First-principles data

Formula; Space group; System; Method; Remark; Result
monoclinic CSiO4; P21; Al_C defect, sublattice concentration 1/4; DFT-r2SCAN; doubtful: two programs disagree under PBEsol; substitution energy -4.89 eV
trigonal Mg6Pt2Ag(10-10) slab; P-3m1; film 8.0 angstroms in thickness; r2SCAN+SOC; -; work function 3.85 eV
tetragonal Au2Zn2In; I4/mmm; neutral Au_Zn defect, supercell of 25 atoms; r2SCAN+SOC; -; density of states within about 0.4 eV of the Fermi level 0.323 states/eV per atom
rhombohedral FeCo3Ni4(11-20) slab; R3m; film 3.7 angstroms in thickness; DFT-r2SCAN; -; work function 4.21 eV
tetragonal InAl2NP2(100) slab; I-4m2; film 5.6 angstroms in thickness; r2SCAN+SOC; -; surface energy 0.95 J/m2
tetragonal Sc6CuAuAl4; I4/mmm; -; r2SCAN+SOC; -; energy of formation -0.52 eV/atom
monoclinic Nb2TiVS6O2; C2/m; -; DFT-r2SCAN; doubtful: the cell and its end members may not have kept one structure; energy of mixing from Nb2TiVO8 and Nb2TiVS8 in the Cmmm structure 61.5 meV/atom
tetragonal Y2BiO2; I4/mmm; Zr_Y defect, sublattice concentration 1/10; DFT-PBEsol; -; substitution energy 1.03 eV